{"compound": "ThCr2Si2-type Ni2LaAs2", "method": "r2SCAN meta-GGA", "near-Fermi-level density of states (DOS, window half-width ≈ 0.2 eV) [states/eV per atom]": 0.454}
{"compound": "NbTiGe2", "space_group": "Cmmm", "method": "DFT (PBEsol)", "near-Fermi-level density of states (DOS, window half-width ≈ 0.2 eV) [states/eV per atom]": 0.550, "mean Fermi speed [10⁵ m/s]": 3.953}
{"compound": "InBNSb", "space_group": "Pmm2, No. 25", "method": "vdW-DF-C09", "near-Fermi-level density of states (DOS, window half-width ≈ 0.2 eV) [states/eV per atom]": 0.291}
{"compound": "MnCrAs2", "space_group": "P-3m1, No. 164", "method": "DFT (PBE)", "near-Fermi-level density of states (DOS, window half-width ≈ 0.2 eV) [states/eV per atom]": 0.631, "mean Fermi speed [10⁵ m/s]": 3.598, "spin polarisation in the vicinity of the Fermi level [%]": 11.94, "largest atomic spin magnetic moment [Bohr magnetons]": 2.758}
{"compound": "AlRhCo", "space_group": "Pmmm, No. 47", "method": "r2SCAN meta-GGA", "near-Fermi-level density of states (DOS, window half-width ≈ 0.2 eV) [states/eV per atom]": 0.587, "mean Fermi speed [10⁵ m/s]": 4.952, "spin polarisation in the vicinity of the Fermi level [%]": -50.23, "largest atomic spin magnetic moment [Bohr magnetons]": 2.200}
{"compound": "MnP-type NiSi", "system": "at a pressure of 5 GPa", "method": "PBE+rVV10L", "near-Fermi-level density of states (DOS, window half-width ≈ 0.2 eV) [states/eV per atom]": 0.244}
{"compound": "YTaAg3Ga3", "space_group": "P-4m2", "system": "+0.5% biaxial strain in the (110) plane", "method": "DFT (PBEsol)", "remark": "doubtful", "near-Fermi-level density of states (DOS, window half-width ≈ 0.2 eV) [states/eV per atom]": 0.529}
{"compound": "ordered GaP0.5Sb0.5", "space_group": "P3m1, No. 156", "system": "cell parameters taken from In2PSb", "method": "DFT-LDA", "near-Fermi-level density of states (DOS, window half-width ≈ 0.2 eV) [states/eV per atom]": 0.114}